Calculated properties

At the r2SCAN meta-GGA level, VAgCaO4 in Pnma shows a shortest V–O bond length of 1.69 Å, a shortest Ag–O bond length of 2.23 Å and a shortest Ca–O bond length of 2.35 Å.